Q: What does DFT-PBEsol give for TiMoPtAl (Pmmm)?
A: The volume is 14.7 Å³ per atom.